ErNiSn4 (Cmmm, No. 65) by PBE -> lattice constant a 4.401 Å, lattice constant b 28.48 Å, lattice constant c 4.480 Å
W3MoSe4Te4 (Pm, No. 6) by r2SCAN+rVV10 -> volume 24 Å³/atom
GeBi3SbSe7 (P3m1, No. 156) by r2SCAN -> calculated smallest direct gap 0.430 eV
wurtzite ZnO by PBE+U -> lowest optical phonon at the zone centre (negative if imaginary) 91.67 cm⁻¹
Ti2CdSi (P4/mmm, No. 123) by PET-OMAD-S (machine-learned potential) -> energy relative to the Pmmm order 26.36 meV/atom
Sr3Hf2SnO9 (P4/mmm, No. 123) by PBE -> lattice constant a 4.137 Å, lattice constant c 12.35 Å, density 6.936 g/cm³, mean distance to the nearest neighbour 2.229 Å, shortest distance from O to its first shell of neighbours 2.045 Å, longest distance from O to its first shell of neighbours 2.068 Å
HfNb2CN2 (C2/m, No. 12) by PET-OMat-S (machine-learned potential) -> volume 11 Å³/atom
Cd2PCl (P3m1, No. 156) by PBEsol -> volume 27 Å³/atom
TiNbN2 (C2/m, No. 12) by PET-OMAD-S (machine-learned potential) -> lowest optical phonon at the zone centre (negative if imaginary) -87.51 cm⁻¹
Ti3MoAl8 (Imm2) by EAM (force field) -> lowest optical phonon at the zone centre (negative if imaginary) 64.77 cm⁻¹
TiTaSiGe (Pmmm, No. 47), +1% strain applied along the [100] axis by PET-OMAD-S (machine-learned potential) -> volume 15 Å³/atom
27R-SiC (R3m), +1.5% uniaxial strain along [0001] by HSE06 -> calculated smallest direct gap 4.188 eV; vs measured: unstrained SiC (3C, F-43m): smallest direct gap 6.0 eV (298 K)
CaPbF4 (R-3m, No. 166) by SevenNet-l3i5 (machine-learned potential) -> lowest optical phonon at the zone centre (negative if imaginary) 83.87 cm⁻¹
half-Heusler TiCoSb, +2.4% (111) biaxial strain by PBE -> lowest optical phonon at the zone centre (negative if imaginary) 213.7 cm⁻¹, mean electronic relative permittivity 20.95, long-wavelength refractive index (mean over directions) 4.577
BaPS3 (P2_1/c, No. 14) by PBEsol -> formation energy -1.2 eV/atom
cubic SrVO3 by PBE -> net magnetic moment 0.1 μB/atom
Hf3Ti2NbN6 (Amm2, No. 38) by optB88-vdW -> volume 11 Å³/atom
TiMoN2 (P4/mmm, No. 123) by MACE-MPA-0 (machine-learned potential) -> shear modulus (Hill average) 79.70 GPa, Young's modulus (Hill average) 218.4 GPa, elastic constant C11 402.0 GPa, elastic constant C12 305.8 GPa, elastic constant C13 143.0 GPa, elastic constant C33 534.5 GPa
MnBiSbTe4, sheet by PBE -> calculated band gap 0.6 eV
GeSe, sheet by HSE06@PBE -> calculated smallest direct gap 1.540 eV
MoAsF (R3m, No. 160), +0.75% strain applied along the [1-100] axis by HSE06 -> calculated smallest direct gap 2.162 eV
α-Zr (P63/mmc) by r2SCAN -> lowest optical phonon at the zone centre (negative if imaginary) 90.18 cm⁻¹
BaPbPBr (Pmm2) by PBEsol -> lowest optical phonon at the zone centre (negative if imaginary) -35.65 cm⁻¹
L12 LaSn3, ε = +2.25% along [001], all other strain components zero by PBEsol -> mean distance to the nearest neighbour 3.346 Å, shortest distance from Sn to its first shell of neighbours 3.346 Å, longest distance from Sn to its first shell of neighbours 3.384 Å
InS, 2D form by PBE+SOC -> electron affinity 4.4 eV
SrLuAl4Ge4 (P2/m, No. 10) by SevenNet-0 (machine-learned potential) -> formation energy -0.4 eV/atom
CsCl-type RuSi, +2.4% [001]/[110] shear strain by PET-OMat-S (machine-learned potential) -> lowest optical phonon at the zone centre (negative if imaginary) 200.4 cm⁻¹
La2Ni2I (P-6m2), -1.5% biaxial strain in the (11-20) plane by SCAN -> density of states within about 0.2 eV of the Fermi level 0.914 states/eV per atom
LuSc3Ga2Al2O12 (R3), +1.2% uniaxial strain along [0001] by SevenNet-0 (machine-learned potential) -> energy relative to the unstrained cell 0.883 meV/atom, uniaxial stress, positive in tension 2.219 GPa
HfRu2NbO8 (P2/m, No. 10) by LAK (remark: doubtful) -> net magnetic moment 0.2 μB/atom
Cu (I4/mmm), at 9 GPa by rSCAN -> density of states within about 0.2 eV of the Fermi level 0.278 states/eV per atom, mean Fermi velocity 11.65 10⁵ m/s
BiVO4 (Cmmm, No. 65) by PBE -> formation energy -1.6 eV/atom